Simulation summary

We ran r2SCAN on Ti3NbSi2 (space group Cmcm) and found that its density is 5.184 g/cm^3, its mean NN distance is 2.576 Å, its unit cell dimension a is 4.979 Å, its b-axis length is 8.689 Å and its unit cell dimension c is 8.668 Å.
We ran optB88-vdW on O3 Sb2 (space group No. 56) and found that its formation energy per atom is -1.43 eV/atom. As measured, O3 Sb2 (Pccn) has a formation enthalpy of -165.4 kcal/mol, or -1.434 eV/atom (I, orthorhombic, 298 K).
When Pb2FeTaO6 (space group Pmm2) (-1% uniaxial strain along [001]) is calculated with r2SCAN (remark: not the ground state), the V/N is 13.1 Å3/atom.
When Cd6 La1 Sc1 (space group No. 123) (biaxially strained by +1.6% in the (001) plane) is calculated with PET-OMAD-S (machine-learned potential), the E(ε) − E(0) is 1.761 meV per atom and the average in-plane stress (σ$_{xx}$ + σ$_{yy}$)/2 (tensile > 0) is 0.798 GPa.